ordered SrSe₀.₇₅S₀.₂₅ (Pm3̄m) by PBE (remark: doubtful: it includes the strain energy of another functional's geometry) -> mixing enthalpy with respect to Fm3̄m SrSe and Fm3̄m SrS 10.36 meV atom⁻¹